crystal & symmetry & system & functional & remark & result \\
\hline
β-Si3N4 & - & point defect Mn_Si, μ_tot(q = -1) = 4 μB, μ_tot(q = -2) = 5 μB & HISS & such values missed their lab check & FWHM at 0 K of the luminescence from electron capture by a centre of charge -1 0.67 eV; spectral width of the emission at T = 0 K (h⁺ capture, initial q = -2) 0.63 eV \\
two-atom system of uncharged Cl and Hg in free space & - & lowest-energy electronic solution found, head-on encounter, energy as ECM & scalar-relativistic ωB97M-V & not checked against measurements & internuclear separation at closest approach for E = 1 eV 1.916 Å; internuclear separation at closest approach for E = 3 eV 1.805 Å; internuclear separation at closest approach for E = 10 eV 1.608 Å; internuclear separation at closest approach for E = 30 eV 1.374 Å; internuclear separation at closest approach for E = 100 eV 1.092 Å; internuclear separation at closest approach for E = 300 eV 0.852 Å \\
amorphous SiO2 with 4.1 OH groups/nm² & - & surface O atom (bonded to Si, and to Al of the adsorbate; level with the adsorbate-free surface's top heavy atom; one of 2 alike) beside the adsorbed product of the step O-H* + O-AlEt2* → (O)2AlEt* + C2H6 (earlier: AlEt3 monomer binds at O-H and loses Et as C2H6), adsorption density 0.69 nm⁻² & PBEsol ΔSCF on r2SCAN+rVV10 geometries & its lab check passed, but had no case like this; one small patch, and a learned potential made the glass; the surface is metastable, as it has a lower form; the product may have lower forms & O 1s BE (vs. E_vac of the adsorbate-free surface, one-point calibration to experiment) 537.67 eV; oxygen 1s core-electron binding energy shift (ΔCEBE) from the same level in the substrate -0.49 eV \\
wurtzite CoO(0001) with 5.7 bridging OH per nm² (a model of cobalt's native oxide) & - & reaction [C6H6N]* + Ru(EtCp)2 → EtCp* + [C6H6N]Ru(EtCp) (Ru(EtCp)2 = bis(ethylcyclopentadienyl)ruthenium) at a full inhibitor layer of aniline (bound by aniline + OH* → C6H6N* + H2O; 3.6 per nm²), less one molecule per cell,, 1.40 nm² cell & optB88-vdW//r2SCAN+rVV10 & not checked against measurements; from a constrained structure, not a true saddle; this method nearly closes the oxide's gap & apparent activation energy relative to the separated reactants 1.70 eV; activation barrier relative to the adsorbed state 3.07 eV \\
alpha-Al2O3 & R-3c & P on O's site & r2SCAN with HSE06 band edges & the carriers may be the host's own; a charge may not be stable; this method missed its lab check & maximum stable charge state, q_max 7 e \\
the reaction CH2CN* → CH2* + CN* on Si-terminated NiSi2(111) & - & - & rev-vdW-DF2 & - & dTS(C–C) of the breaking bond 2.45 Å; rigid-slab imaginary frequency at the first-order saddle point, given as a positive number 102 cm-1; Bader charge on the adsorbate in the transition state (net) -2.09 e; ZPE correction to the forward barrier -0.07 eV \\
HfO2, tetragonal, S.G. P42/nmc, 3.12% of cation sites occupied by Ti & - & fully relaxed, single Hf31TiO64 SQS & DFT (r2SCAN) & the same calculation in r2SCAN+rVV10 missed its lab check; functionals disagree widely & ⟨ε^S⟩, static relative permittivity 110.6; smallest principal static relative permittivity, strain-clamped 17.1; second-largest principal static permittivity at constant strain 152.8; greatest principal value of the static relative permittivity tensor at zero strain change 161.8 \\
the intermediate in the aqueous cleavage of the Si-O bond of Si(OH)2(O⁻)-OSiH3 (a cluster model of SiO2 in an alkali) by H3PO4 & - & 3 further explicit waters, etchant at 1 mol/L, associative path; at this point: adduct & B3LYP-D4/C-PCM & - & Si-O bond distance (bond to the leaving group) 1.736 Å \\
reaction HCl* → Cl* + H* on Si-terminated C54-TiSi2(111) precovered with 10.3 Cl per nm² & - & supercell area of 1.36 nm² & harmonic transition-state theory on optB88-vdW//rev-vdW-DF2 & the same calculation in rev-vdW-DF2 missed its lab check on clean surfaces' barriers; the surface itself rearranges; the layer rearranges into a lower form than its reference; an adsorbed state may be short-lived; the layer has a lower arrangement that the search missed; counts from the reactant's rearranged layer; may include a further rebuilding of the surface; the saddle is mainly another motion than the bond's breaking & base-10 logarithm of the forward reaction rate constant in s⁻¹ at 200 °C 4.2; base-10 logarithm of the forward reaction rate constant in s⁻¹ at 300 °C 5.5; base-10 logarithm of the forward reaction rate constant in s⁻¹ at 400 °C 6.4; common logarithm of the rate constant of the back reaction in s⁻¹ per site, at 300 °C and unit coverages 1.7 \\
reaction in which H2O2 oxidizes the Ge–Si bond of Ge(OSiH3)(SiH3)2-SiH3, a molecular model of SiGe underneath its native oxide, in water & - & 3 more waters included explicitly, 1 mol dm⁻³ etchant, oxidation proceeds stepwise & PBE0-D3(BJ)/SMD//B3LYP-D4 & this method missed its lab check; no saddle was found, so a constrained structure stands in for it & G_rel(TS2) at 25 °C (Ge–Si bond rupture, isolated reactants = 0) 82.6 kJ/mol \\
hydrogen-free a-SiOC containing 9 at.% carbon (Si42C10O64 cell) & - & reaction Si-O + H2 → Si-H + H-O of one molecule with one Si-O bond, r(Si–O) = 1.68 Å, θ(Si–O–Si) = 125°, one bond selected for low E_product, attacked Si CN = 3 (O) + 1 (C), leaving O CN = 2 (Si) & transition-state theory on r2SCAN+rVV10 & not checked against measurements; the glass is a bond-switching model; no tunnelling or back reaction & log₁₀ A (pre-exponential factor A in s⁻¹, with zero-point correction, 900 °C) 9.1 \\
gaseous AlOCl & - & name: chlorooxoaluminium & ωB97M-V//ωB97X-D3(BJ) & - & cation relaxation energy (E_relaxed − E_neutral geometry) -0.26 eV; ΔE_relax (anion, neutral geometry → anion geometry) -0.66 eV \\
Ti & P6_3/mmc, no. 194 & P solute atom at an Ti lattice site near the I2 SF on (0001) & DFT (r2SCAN) & - & shortest interatomic distance from P at the site adjacent to the fault plane (closest site) 2.782 Å; distance between P and its closest neighboring atom, far from the fault 2.777 Å; ΔV_rel at a site remote from the fault plane -10.0 Å^3 \\
a Si dangling bond (backed by two N and one O) near the interface of Si4O5N2 on Si(001) & - & 1.9 Å into the amorphous Si4O5N2 from interface 1 & TASK & one site in one model; shallow levels aren't counted & equilibrium charge state at EF = E_VBM of Si 1 e; defect charge state with the Fermi level at the Si conduction band edge 0.00 e \\
Al2O3/As-terminated In0.5Ga0.5As(001) & - & As dangling bond (backed by one Al, one Ga and one In) (charge -1; 0.8 Å into the In0.5Ga0.5As from the interface; nearest its centre are As at 0.0 Å, Ga at 2.5 Å and Al at 2.5 Å) in a stack & PBEsol on HSE06 geometries & atoms' shifts narrowly missed their lab check; one small model of the interface; the alloy is an ordered stand-in & defect-induced As 3d core-level binding-energy shift without final-state effects, for an individual atom 0.0 Å from the defect centre -0.87 eV; defect-induced Ga 2p core-level binding-energy shift without final-state effects, for an individual atom 2.5 Å from the defect centre -0.30 eV; defect-induced Al 2p core-level binding-energy shift without final-state effects, for an individual atom 2.5 Å from the defect centre -0.44 eV; defect-induced In 3d core-level binding-energy shift without final-state effects, for an individual atom 2.7 Å from the defect centre -0.35 eV; defect-induced O 1s core-level binding-energy shift without final-state effects, for an individual atom 3.1 Å from the defect centre -0.28 eV; defect-induced Al 2p core-level binding-energy shift without final-state effects, for an individual atom 3.2 Å from the defect centre -0.14 eV \\
GaN(0001) with a full mixed monolayer on the first-layer Ga atoms (75% NH2, 25% NH3) & - & band of the antisymmetric N-H stretch of weakly hydrogen-bonded NH2 bonded to Ga (the lower in wavenumber of 2 such; 3 modes per cell), 1.0 nm² surface cell & DFT-PBEsol & not checked against measurements; the slab has an unscreened polarization field; rough, from few k-points & integrated IR absorption intensity per cell, summed over both in-plane polarisations 440 km/mol \\